Crystal  System  Theory  Remark  Change in the mean binding-energy difference O 1s less Ga 2p (relative to crystalline β-Ga2O3) [eV]  Change in the mean binding-energy difference O 1s less Zn 2p (relative to crystalline ZnO) [eV]
amorphous gallium-zinc oxide (5:1 Ga:Zn)  melt-quench model no. 3, without defects  r²SCAN ΔSCF  such values missed their lab check; a learned potential made the glass  -0.09  -0.05